Calculated properties

Crystal  Space group  Case  Method  Result
Y2NiZn7  P-4m2  neutral Ni on the Zn site (site 1 of 5), 30-atom supercell  HSE06 hybrid DFT  density of electronic states g(E) within roughly 0.4 eV on either side of the Fermi level 0.474 states/eV per atom
La2Cu3Al  P63/mmc  neutral Cu on the Al site, 36-atom supercell  HSE06 hybrid DFT  density of electronic states g(E) within roughly 0.4 eV on either side of the Fermi level 0.418 states/eV per atom
Sc3URe8  P3m1  -  r2SCAN meta-GGA  density of electronic states g(E) within roughly 0.4 eV on either side of the Fermi level 0.811 states/eV per atom; spin polarisation near the Fermi level 3.66 %; highest spin magnetic moment among all atomic sites 1.778 μ_B
Mg2Pt3Al  Cmmm  Cd substituting for Mg (site 3 of 3), 1 in 12  DFT-LDA  density of electronic states g(E) within roughly 0.4 eV on either side of the Fermi level 0.244 states/eV per atom